DFT results

crystal  symmetry  case  method  result
ordered Sn₀.₅Si₀.₅S₂  P2, No. 3  -  PBE  average volume per atom 25.8 Å^3/atom
InGa₂BAs₄  Pm, No. 6  +3.6% biaxial strain parallel to (001), zero out-of-plane strain  r2SCAN  strain-induced change in total energy 30.38 meV per atom; mean in-plane stress σ∥ (positive = tensile) 5.694 GPa
TiSiO4  Cmmm  -0.75% uniaxial strain along [100]  PBE  lowest optical phonon frequency at Γ (imaginary shown as negative) 81.73 cm-1
MnP-type NiSi  Pnma, No. 62  external pressure of 6 GPa  r2SCAN+rVV10  average DOS within approximately ±0.2 eV of the Fermi level 0.230 states/eV per atom